DFT results

interstitial H defect in the near-interface region of a SiO2/4H-SiC(11-20) stack, 0.1 Å deep in the amorphous SiO2 measured from interface #1, number of bonds: 1 to C for charge +1 e, 2 to Si for charge -1 e
functional: HSE06
remark: one site in one model; this method missed its lab check
defect level (+1/0) above E_V of 4H-SiC: 2.01 eV
E_C − E(+1/0) for 4H-SiC: 1.13 eV
(+1/0) charge transition level above the a-SiO2 VBM: 4.41 eV
CTL (+1/0) depth below the a-SiO2 CBM: 3.06 eV